DFT results

formula	symmetry	functional	result
Ir2GeSi	P21/c	DFT (r2SCAN)	Im ε_inter at ħω = 3 eV 15; Im ε_inter at ħω = 5 eV 12
monoclinic calcium gallium tin nitride (Ca2GaSnN)	P2_1/m, No. 11	DFT (r2SCAN)	Im ε_inter at ħω = 0.5 eV 0.02; Im ε_inter at ħω = 0.75 eV 0.07; Im ε_inter at ħω = 1 eV 0.22; Im ε_inter at ħω = 1.25 eV 7.7; Im ε_inter at ħω = 1.5 eV 16; Im ε_inter at ħω = 2 eV 9.8
hexagonal Zr-Rh-Al compound Zr2Rh3Al	P6_3/mmc, No. 194	DFT (r2SCAN)	Im ε_inter at ħω = 3 eV 20; Im ε_inter at ħω = 5 eV 9.3
Hf4PdGa3	Pmm2	DFT (r2SCAN)	Im ε_inter at ħω = 0.5 eV 76; Im ε_inter at ħω = 0.75 eV 53; Im ε_inter at ħω = 1 eV 44; Im ε_inter at ħω = 1.25 eV 29; Im ε_inter at ħω = 1.5 eV 18; Im ε_inter at ħω = 2 eV 15